An inhibitor layer of 1-hexyne (bound by BuCCH → C6H9* + ½ H2) on clean molybdenum (110) surface (1.54 nm² cell) was studied in optB88-vdW//r2SCAN+rVV10 (remark: r2SCAN+rVV10 missed its lab check on layers' densities and losses), where its coverage at saturation, defined by site exhaustion or by further molecules gaining over 2.0 eV less than the first equals 5.9 molecules per nm². The reaction Si-N + H2 → Si-H + H-N of one molecule with one Si-N bond in Si₂₈B₂₄N₅₄C₈H₁₀ model of amorphous SiBCN with 8 at.% hydrogen (at one 1.9 Å bond picked for a low product, with the attacked Si bonded to 3 N and 1 C, and the leaving N to 1 B and 2 Si at angles of 103° and 154° to the bond) was studied in r2SCAN+rVV10 (remark: not checked against measurements; the glass is a bond-switching model; other bonds change too; this glass's gap and easiest reactions may be those of defects), where its insertion energy of the intact molecule from the gas phase to a site beside the bond in the empty glass equals 1.55 eV. Within r2SCAN + Boltzmann transport with a constant mean free path, LaRu₂As₂ in I4/mmm, tetragonal (r2SCAN structure) (remark: this method missed its lab check; the bands' parts of the mean Hall coefficient nearly cancel, so unequal scattering could change even its sign; so anisotropic that a polycrystal's value can lie far from the mean) is found to have an ordinary Hall coefficient for B ∥ a and ω_cτ ≪ 1 at 295 K (R_H < 0 for electrons) of 1.89 ×10⁻¹⁰ m³/C, a low-field ordinary Hall coefficient R_H at 295 K for B ∥ c of -5.25 ×10⁻¹⁰ m³/C and a direction-averaged ordinary low-field Hall coefficient R_H at 295 K (negative for electrons) of -0.486 ×10⁻¹⁰ m³/C. the CH(ads) layer on NiSi(010) (Ni/Si-term., b < a < c) (1.16 nm² cell) was studied in rev-vdW-DF2, where its work function at an adsorbate density of 6.9 nm⁻² equals 4.25 eV and its mean Bader charge per adsorbate at 6.9 per nm² equals -1.68 e.